DFT results

Cu₃Al (space group R3̄m, rhombohedral)
functional: r²SCAN
bare intraband plasma frequency ħω_p: 7.97 eV
smallest principal Drude plasma energy ħω_p: 7.91 eV
lowest bulk plasmon energy: 15.00 eV
negative of the ratio of the real to the imaginary part of the permittivity at 633 nm: 1.9
solar absorptance at zero transmittance: 26 %
T_lum (film thickness 10 nm): 48 %

Cs₂HgTl₂Te₂ (space group C2/m, monoclinic)
functional: r2SCAN+rVV10
average electron effective mass: 0.50 mₑ

RbGa₂P₅O₁₆ (space group Pc, monoclinic)
functional: r²SCAN
Vzz(Rb): 2.54 ×10²¹ V/m²
Rb quadrupolar asymmetry parameter ηQ: 0.11
abs(CQ) for Rb: 8.20 MHz
Rb NQR frequency ν_NQR (highest line): 4.11 MHz

La₂Ru₂Sn₂N (space group C2/m, monoclinic)
functional: r²SCAN
cell volume per atom: 21.8 Å3/atom

bismuth copper oxyselenide (space group P4/nmm, tetragonal)
functional: r2SCAN+SOC
hole-band spin splitting: 0.00 meV
valence-band spin-splitting strength αv: 0.00 eV Å
conduction-electron spin splitting: 0.00 meV
coefficient α of the linear-in-k spin splitting in the conduction band: 0.00 eV Å

Ra2P2S6 (space group P21/c)
functional: r2SCAN+rVV10
hole effective mass at 24 degrees from the direction perpendicular to the bc plane: 1.1 mₑ
b-axis hole mass mh,b: 2.7 mₑ
hole mass along an axis tilted 5° from [101̄]: 6.8 mₑ

Mg₂Ir₂Si (space group C2/c, monoclinic)
functional: r²SCAN
ε2 at 3 eV excluding the intraband (Drude) term: 11
ε2 at 5 eV excluding the intraband (Drude) term: 7.4

Pt5Ge (space group C2/m)
functional: r²SCAN
spectral reflectance R(λ) at 450 nm: 57 %
spectral reflectance R(λ) at 550 nm: 63 %
spectral reflectance R(λ) at 633 nm: 65 %
spectral reflectance R(λ) at 650 nm: 65 %

thallium(I) nitrite (space group P3₁21, trigonal)
functional: r²SCAN
B0: 26 GPa

LaNiRhSnP (space group P4/nmm, tetragonal)
functional: r²SCAN
P 3p PDOS per atom integrated over occupied states: 3.6
normalized first moment of the occupied P 3p projected density of states about EF: -4.50 eV

MgCo2Cl6 (space group C2/m)
functional: r2SCAN+U+rVV10
ΔE_hull: 77 meV/atom
ρ_calc: 2.76 g/cm^3

Ca₃Ag₃AsP₂ (space group P6̄2m, hexagonal)
functional: r²SCAN
cell volume per atom: 20.4 Å3/atom

Na₂MgB₄N₄H₂₀ (space group I4₁/a, tetragonal)
functional: r²SCAN
average QTAIM atomic volume of Na: 10.3 Å^3
average QTAIM atomic volume of Mg: 5.6 Å^3
average QTAIM atomic volume of B: 3.1 Å^3
average QTAIM atomic volume of N: 16.3 Å^3
average QTAIM atomic volume of H: 8.3 Å^3

ScZr5Al6 (space group Immm)
functional: r²SCAN
shear modulus: 59.1 GPa
Young's modulus: 149 GPa
transverse contraction ratio: 0.26
ρ_calc: 4.77 g/cm^3
modulus of hydrostatic compression: 104 GPa
universal elastic anisotropy index: 1.1

Sr₃YIrO₆ (space group R3̄c, rhombohedral)
functional: r²SCAN
Vzz(Sr): 4.02 ×10²¹ V/m²
Sr quadrupolar asymmetry parameter ηQ: 0.40
abs(CQ) for Sr: 29.6 MHz
Sr NQR frequency ν_NQR (highest line): 4.87 MHz
Vzz(Y): -15.9 ×10²¹ V/m²
Y quadrupolar asymmetry parameter ηQ: 0.00

BaZn₂AlSi (space group Imm2, orthorhombic)
functional: r²SCAN
maximum ρλ over the transport axes: 59.6 ×10⁻¹⁶ Ω m²